Calculations on a surface Hf atom (bonded to 6 O, and to Cl of the adsorbate; 1.5 Å below the adsorbate-free surface's top heavy atom; one of 2 alike) beside intact adsorbed Si2Cl6 on hydroxylated (-111) surface of monoclinic HfO2 with 2.3 terminal and 2.3 bridging OH groups per nm² (coverage 0.76 per nm²) with PBEsol ΔSCF on r²SCAN+rVV10 geometries (remark: its lab check passed, but had no case like this; partly dissociated, with a bond stretched by over 18%; at best metastable, as a reacted form is lower; less sure for a transition metal in a compound) yield a Hf 4f7/2 relative binding energy (substrate line set to zero) of 0.20 eV.